DFT results

* Zn4Se3S (P-43m), (100) surface: r2SCAN+rVV10 surface energy 0.76 J/m²
* (001)-oriented Mg5Sc surface (Cmmm): r²SCAN surface energy 0.92 J/m²